Computed values

(cyclopentadienyl)tris(dimethylamido)hafnium adsorbed on a full inhibitor layer of butylamine (bound by BuNH2 → C4H11N*; 1.7 per nm²), less one molecule per cell, on amorphous Si3N4 with 4.3×10¹⁴ cm⁻² NH2 and 4.3×10¹⁴ cm⁻² NH (A = 1.16 nm² per cell) was studied in r2SCAN+rVV10 (remark: one patch of a glass that a learned potential made; the slab has a lower form), where its shortest distance from the molecule's C to the surface's H equals 2.21 Å, its height of the precursor's Hf above the undisturbed layer's top heavy atom equals 0.2 Å and its net Bader charge of the adsorbed molecule equals 0.01 e.

C6H6 adsorbed on OH-terminated amorphous SiO2 (4.1 OH nm⁻²) (A = 1.45 nm² per cell) was studied in r2SCAN+rVV10 (remark: one patch of a glass that a learned potential made; the slab has a lower form), where its shortest distance from the molecule's C to the surface's H equals 2.33 Å and its net Bader charge of the adsorbed molecule equals 0.04 e.